First-principles data

Pd₄Pt₂Ge₃ (space group Amm2, No. 38) by LDA (remark: doubtful: it includes the strain energy of another functional's geometry) -> energy of mixing from Pt2Ge and Pd2Ge in the P-62m structure -28.12 meV/atom